Simulation summary

HISS gives a Si vacancy decorated with 3 H atoms near the interface of Si4O5N2 on Si(001) (Si side of interface 1, d = 3.4 Å) (remark: one site in one model; a nearby site is lower; a lower state of another sort isn't counted; a broken-symmetry spin state; not checked against measurements) an energy required to remove 3 H as free atoms, with the charge staying at 0 of 9.92 eV and a binding energy relative to 3 atomic H (positive if bound), Fermi level at the center of the Si bandgap of 9.92 eV.